Task: estimate the PBEsol on r²SCAN+rVV10 geometries result for a vacuum-separated ZrO₂ (111) slab containing 5 cation layers and constructed from the monoclinic structure (space group P21/c) (double-sided H₂O adsorption, 1 per side per 49 Å² cell) (remark: not checked against measurements).
Answer: energy relative to the bulk monoclinic (P21/c) phase and free H2O at 0 K 238.6 meV per cation

Q: What does r²SCAN+rVV10 give for a free-standing (110) slab of tetragonal (P42/nmc) Hf₀.₅Zr₀.₅O₂ with 6 cation layers (2 H₂O adsorbed on each side of the slab per 26 Å² cell, Hf and Zr on alternating planes, indexed to a 3.6 × 3.6 × 5.2 Å bulk cell) (remark: not checked against measurements; it may have no barrier to the lower form; only metastable)?
A: The energy relative to the bulk monoclinic (P21/c) phase and free H2O at 0 K is 29.9 meV per cation and the energy above the lowest structure found for this film is 5 meV per cation.

Task: estimate the one-shot HSE06 on r²SCAN+rVV10 orbitals and geometries result for a free-standing (001) film of 6 cation layers cut from non-polar orthorhombic (Pbcn) HfO2 (indexed on a 4.9 × 5.7 × 5.2 Å cell, with 1 H2O taken up on each face per 28 Å² cell) (remark: not checked against measurements).
Answer: energy relative to the bulk monoclinic (P21/c) phase and free H2O at 0 K 271.4 meV per cation and energy of the crystal that it was cut from relative to the bulk monoclinic (P21/c) phase 65.4 meV per cation